Calculations on Cd2Hg4STe5 in P3m1 (+0.5% uniaxial strain along [1-100]) with SOGGA yield a min. optical phonon freq. at Γ (imag. as negative) of 14.78 cm⁻¹.
With r2SCAN+D3(BJ), we obtain for SnPt3S8 in C2/m a min. optical phonon freq. at Γ (imag. as negative) of 29.78 cm⁻¹.
Calculations on TaPdTe3S in Cm (on the lattice of PtPdTe3S) with r2SCAN+D3(BJ) yield a min. optical phonon freq. at Γ (imag. as negative) of 50.30 cm⁻¹.
With DFT-HSE06, we obtain for Al7As2Sb5 in R3m (+1% uniaxial strain along [11-20]) a min. optical phonon freq. at Γ (imag. as negative) of 33.48 cm⁻¹.
Calculations on Al2AsP in R3m with DFT-r2SCAN yield a min. optical phonon freq. at Γ (imag. as negative) of 68.62 cm⁻¹, a κl,avg (300 K) of 52.28 W/mK, a lattice thermal conductivity κ⊥ (normal to c) at 300 K of 62.06 W/mK and an isotopically pure lattice thermal conductivity κ_pure at 300 K, averaged over x, y and z of 52.28 W/mK.
Calculations on K2NiF4-type C2S (biaxial ε∥ = +2%, (100) plane) with PET-OMat-S (machine-learned potential) yield a min. optical phonon freq. at Γ (imag. as negative) of 184.0 cm⁻¹.
Calculations on Y2O3 (yttrium(III) oxide) in Pbcn (pressurized to 5 GPa) with DFT-PBEsol yield a min. optical phonon freq. at Γ (imag. as negative) of 93.87 cm⁻¹, an average high-frequency dielectric constant of 4.388 and a directionally averaged long-wavelength refractive index of 2.095. Experimentally, Y2O3 (Ia-3) at ambient pressure has an electronic permittivity of 3.7 (square of refractive index) and a refractive index of 1.914 (ceramic, at 587.6 nm).
Calculations on AcZn2VN4 in I-42m (-2% uniaxial strain along [001]) with DFT-r2SCAN yield a min. optical phonon freq. at Γ (imag. as negative) of 139.5 cm⁻¹, an average high-frequency dielectric constant of 8.176 and a directionally averaged long-wavelength refractive index of 2.859.
Calculations on YPdZn4 in R3m with DFT-PBEsol yield a min. optical phonon freq. at Γ (imag. as negative) of 74.33 cm⁻¹.
With DFT (LDA), we obtain for LiCa4B3N6 in Im-3m a min. optical phonon freq. at Γ (imag. as negative) of 146.7 cm⁻¹, an average high-frequency dielectric constant of 4.606, a directionally averaged long-wavelength refractive index of 2.146 and an optical anisotropy Δn (ne − no) of 0.000.
Calculations on ScGaAl2N4 in Cmmm with DFT-PBEsol yield a min. optical phonon freq. at Γ (imag. as negative) of 177.2 cm⁻¹, an average high-frequency dielectric constant of 7.031 and a directionally averaged long-wavelength refractive index of 2.652.
With DFT-HSE06, we obtain for HfRhSi2 in Pmn2_1 a min. optical phonon freq. at Γ (imag. as negative) of 90.68 cm⁻¹.
With MACE-MPA-0 (machine-learned potential), we obtain for NaK4NBr2 in R-3m (remark: doubtful: it relaxed to a cell whose proportions differ from the given one's by over 8%) a min. optical phonon freq. at Γ (imag. as negative) of 40.15 cm⁻¹.
Calculations on CdI2-type SiS2 in P-3m1 with PET-OMat-S+D3(BJ) (machine-learned potential) yield a min. optical phonon freq. at Γ (imag. as negative) of 229.4 cm⁻¹.
With r2SCAN+D3(BJ), we obtain for AcF2I in P-3m1 (-1.6% uniaxial strain parallel to [1-100]) a min. optical phonon freq. at Γ (imag. as negative) of 34.05 cm⁻¹.
With DFT-r2SCAN, we obtain for ordered Mg0.75Cd0.25O in Pmmm (+1.5% uniaxial strain parallel to [100]) a min. optical phonon freq. at Γ (imag. as negative) of 114.3 cm⁻¹, an average high-frequency dielectric constant of 3.583 and a directionally averaged long-wavelength refractive index of 1.893.